Simulation summary

| Formula | Symmetry | Functional | θ_D from elastic constants [K] |
|---|---|---|---|
| In3AlAsSb3 | Pm | MACE-MPA-0 (machine-learned potential) | 199.8 |
| MgZnSe2 | R3m | GAM | 253.9 |
| ZnCd4S4Te | I-4 | GGA-PBEsol | 220.6 |
| Cr2InB2 | Cmmm | PET-OMat-S (machine-learned potential) | 506.0 |
| Li3Ag2AuF6 | C2/m | GGA-PBEsol | 266.8 |
| BaZnAsH | P4/nmm | HSE | 272.6 |
| Li4CdN2 | R-3m | GGA-PBEsol | 510.9 |
| thortveitite-type Lu2Si2O7 | - | GGA-PBEsol | 464.8 |
| KBiF4 | I41/amd | GGA-PBEsol | 281.3 |
| CaNb2O6 | C2/m | GGA-PBEsol | 470.3 |
| HfTiVSi6 | Cm | GGA-PBEsol | 582.2 |
| Ta2W2Ru | C2/m | GGA-PBEsol | 344.1 |
| K2LiBi | Cmcm | MACE-MPA-0 (machine-learned potential) | 141.3 |
| YInSSe | R3m | r²SCAN | 202.4 |
| TlAg2InCl6 | R-3 | GGA-PBEsol | 138.2 |
| CdMg3Se2STe | Cm | GGA-PBEsol | 217.5 |
| HgZnS2 | P3m1 | DFT-LDA | 231.9 |
| Na5HBr3F | Cm | GGA-PBEsol | 212.1 |
| Cd2TiO4 | C2/m | GGA-PBEsol | 350.5 |
| Be2CdZnSe4 | P3m1 | GGA-PBEsol | 287.8 |
| In2Al2AsSb3 | Pmm2 | vdW-DF2 | 225.8 |
| Na2SrAsF | P4/mmm | DFT-LDA | 362.5 |
| Na2AcYTe4 | P2/m | PET-OMat-S (machine-learned potential) | 171.1 |
| HfNbTi2N4 | Cmmm | GGA-PBEsol | 702.5 |